When the Al<sub>3</sub>As<sub>2</sub>Sb(010) surface (Imm2) (12.5 Å thin film) is calculated with DFT (PBE), the electron affinity χ is 4.2 eV.

We ran DFT (PBE) on a 2D form of Si<sub>2</sub>Ge<sub>2</sub>H and found that its electron affinity χ is 3.6 eV.

We ran DFT (r2SCAN) on a 2D form of GeSb<sub>2</sub>Te<sub>4</sub> (remark: doubtful) and found that its electron affinity χ is 4.1 eV.

We ran HSE06@PBE on a sheet of GaSe (C2/m) (2 layers) and found that its electron affinity χ is 3.4 eV. As measured, GaSe (phase not stated) has an electron affinity of 3.35 eV.

When the β-GaAlO<sub>3</sub>(110) surface (11.6 Å thin film) is calculated with DFT (PBE), the electron affinity χ is 3.9 eV.

When the Ga<sub>2</sub>AlNAs<sub>2</sub>(010) surface (Imm2) (7.7 Å thin film) is calculated with hybrid DFT (HSE06), the electron affinity χ is 4.0 eV.

We ran DFT (PBE) on the InAl<sub>2</sub>Sb<sub>3</sub>(11-20) surface (P3m1) (6.7 Å thin film) and found that its electron affinity χ is 4.6 eV.

When the GaInPSb(11-20) surface (R3m) (6.4 Å thin film) is calculated with DFT (PBE), the electron affinity χ is 4.5 eV.